1. N₂* → 2 N* on F-precovered Mo(110) (10.7 F/nm²), A = 1.12 nm²: harmonic transition-state theory on r²SCAN+rVV10//rev-vdW-DF2 (remark: the same calculation in rev-vdW-DF2 missed its lab check on clean surfaces' barriers; the layer rearranges into a higher form than its reference, and a lower one may exist; the layer has a lower arrangement that the search missed) log10(kf/s⁻¹) at 200 °C 4.2, log10(kf/s⁻¹) at 300 °C 5.8, log10(kf/s⁻¹) at 400 °C 6.9, lg(k_rev/s⁻¹) at 300 °C, site-normalised, unit coverages -11.0
2. dissociation of adsorbed cyclo[CH₂CH₂CH₂CHCH] into cyclo[CH₂CH₂CHCHCH]* and H* on Ru(101̄1): harmonic transition-state theory on r²SCAN+rVV10//rev-vdW-DF2 (remark: the same calculation in rev-vdW-DF2 missed its lab check on barriers) log10(kf/s⁻¹) at 200 °C 13.0, log10(kf/s⁻¹) at 300 °C 13.1, log10(kf/s⁻¹) at 400 °C 13.1, lg(k_rev/s⁻¹) at 300 °C, site-normalised, unit coverages 7.0, log10 γ at 300 °C, γ = reaction probability per gas-surface collision 0.0